First-principles data

Sn7Ru5 (No. 107); DFT-HSE06 (remark: doubtful: the average over energy may be far from the value at the Fermi level itself, and can even change the other way); density of states within about 0.4 eV of the Fermi level 0.514 states/eV per atom